## Pd2Au2Al [I4/mmm, No. 139], point defect Zn_Al, site fraction 1/5
SOGGA results
energy of substitution: 0.8 eV

## SrCaPb2Te4 [P2/m, No. 10], point defect Bi_Pb (site 1 of 2), site fraction 1/8
HSE06 results
energy of substitution: 1.7 eV

## Ba3ScRu2O9 [P-3m1, No. 164], point defect K_Ba (site 1 of 2), site fraction 1/6
GGA-PBEsol results
energy of substitution: 2.9 eV

## Co3GaAl3 [R-3m], In substituting for Ga, 1 in 4
GGA-PBEsol results
energy of substitution: 1.1 eV

## ordered AgCl0.75Br0.25 [I-42m, No. 121], point defect Te_Cl (site 2 of 2), site fraction 1/12
PET-OMat-S (machine-learned potential) results
energy of substitution: 1.6 eV

## ThZn4 [I4/mmm, No. 139], point defect Mg_Zn (4-fold site), site fraction 1/20
HSE06 results
energy of substitution: 0.4 eV

## SrFe2OSe2 [Pmmn, No. 59], point defect Ca_Sr, site fraction 1/4
GGA-PBEsol results
remark: not the ground state
energy of substitution: 0.1 eV

## thortveitite (Sc2Si2O7), point defect Br_O (site 3 of 3), site fraction 1/21
MACE-MPA-0 (machine-learned potential) results
energy of substitution: 4.7 eV

## AlB2-type TiB2 [P6/mmm, No. 191], point defect Bi_Ti, site fraction 1/8
rMS-RPBEl results
energy of substitution: 9.7 eV

## HfZrTaS6, Br substituting for S (next to 1 Hf and 2 Zr) in a sheet, 1 in 18
r2SCAN+rVV10 results
remark: doubtful: it includes the strain energy of another functional's geometry
energy of substitution: 0.0 eV

## Ni3AgAl4 [P4/mmm, No. 123], point defect Co_Ni (site 1 of 2), site fraction 1/12
GGA-PBEsol results
energy of substitution: 0.2 eV

## TaCoSi [F-43m], Hf substituting for Ta, 1 in 8
PET-OMat-S (machine-learned potential) results
energy of substitution: -0.3 eV